First-principles data

CsHSO4 (P1) was studied in r2SCAN, where its formation enthalpy equals -1.7 eV atom⁻¹. When CsHSO4 (P21/c) is measured, the formation enthalpy is -1158.1 kJ/mol, or -1.7147 eV/atom (298 K). Within HSEsol, PdAg$_2$Cl$_6$ (#225) is found to have a net spin moment of 0.0 μ_B/atom.